DFT results

Q: What does DD-r2SCAN give for Cd at the Ge position (CdGe) in rutile germania (net spin 2 μB at charge 0 and 1 μB at charge -1)?
A: The configuration coordinate displacement ΔQ for the 0/-1 transition is 0.92 amu^½ Å and the maximum ionic displacement between the 0 and -1 charge states is 0.07 Å.

Task: estimate the DFT-HSE06 result for Fe at the Sn position (FeSn) in tetragonal rutile tin dioxide (net spin 4 μB at charge 0 and 5 μB at charge -1).
Answer: configuration coordinate displacement ΔQ for the 0/-1 transition 1.64 amu^½ Å and maximum ionic displacement between the 0 and -1 charge states 0.13 Å